DFT results

alpha-trisilicon tetranitride, substitutional Y impurity at the Si site, Wyckoff position 6c, coordinated by 4 N at an average distance of 1.74 Å | r2SCAN | nearest-neighbour Y–N distance, charge state -3: 2.10 angstrom | Δr(Y) from the lattice site, q = -3: 0.27 angstrom